1. Ca3Co5Al2Si5 (Pmm2): DFT (r2SCAN) max. atomic moment 0.60 Bohr magnetons, μ_0M_s 0.00 T, absolute value of the spin polarization at E_F 0.00 %, energy by which FM order is favored over the best competing order -7 meV per magnetic atom
2. Fe2MoO6 (R3m): DFT (r2SCAN) max. atomic moment 3.67 Bohr magnetons, μ_0M_s 0.00 T, energy by which FM order is favored over the best competing order -280 meV per magnetic atom
3. La2PdIrO6 (P21/c): DFT (r2SCAN) max. atomic moment 0.45 Bohr magnetons, μ_0M_s 0.00 T, energy by which FM order is favored over the best competing order -5 meV per magnetic atom
4. Ag2CrSi (P4/nmm): DFT (r2SCAN) (remark: the magnetic order is undecided) max. atomic moment 3.27 Bohr magnetons, μ_0M_s 0.08 T, absolute value of the spin polarization at E_F 22 %